DFT results

| formula | space group | case | functional | work function φ [eV] |
|---|---|---|---|---|
| Ca$_{2}$Cu$_{3}$Zn$_{8}$Al$_{6}$ | No. 166 | (10$\bar{1}$1) surface plane | r²SCAN | 3.99 |
| ScTi2Ru3 | P4/mmm | (110) surface | r²SCAN | 4.24 |
| ThCr2Si2-type BaPd$_{2}$As$_{2}$ | - | (112) surface plane | r²SCAN | 3.52 |
| Cu$_{7}$Be$_{6}$ | No. 166 | (10$\bar{1}$1) surface plane | r²SCAN | 4.54 |
| Cu7Ag | Pmmm | (110) surface | r²SCAN | 4.73 |
| Sc$_{3}$GeTe$_{2}$ | No. 71 | (150) surface plane | r²SCAN+rVV10 | 3.61 |
| Ti$_{2}$MoC$_{2}$ | No. 12 | (101) surface plane | r²SCAN | 4.22 |
| Hf$_{2}$NbAl | No. 63 | (041) surface plane | r²SCAN | 3.88 |
| TiTaRe2 | R-3m | (10-10) surface | PBEsol | 4.17 |
| SrLaRu$_{2}$O$_{6}$ | No. 31 | (010) surface plane | r²SCAN | 4.32 |
| OsBeGe | No. 43 | (100) surface plane | r²SCAN | 4.75 |
| PdPb | No. 194 | (11$\bar{2}$2) surface plane | r²SCAN | 4.06 |